First-principles data

| Formula | Symmetry | Theory | Result |
|---|---|---|---|
| InIr2SnSr | No. 129 | r2SCAN meta-GGA | ρλ along the worst axis 25.4 ×10⁻¹⁶ Ω m² |
| Al2CuPd8 | No. 12 | r2SCAN meta-GGA | ρλ along the worst axis 16.9 ×10⁻¹⁶ Ω m² |
| In3IrY4 | No. 123 | r2SCAN meta-GGA | ρλ along the worst axis 38.7 ×10⁻¹⁶ Ω m²; spin polarization P of the electric current 5 % |
| H2PSU2 | No. 164 | r2SCAN meta-GGA | ρλ along the worst axis 856 ×10⁻¹⁶ Ω m² |